Calculated properties

Crystal, Symmetry, Theory, Result
LaPdGe2Sn, I4mm, LDA, density of states within about 0.2 eV of the Fermi level 0.265 states/eV per atom
SrTiF6, Fm-3m, r2SCAN, energy of formation -3.9 eV/atom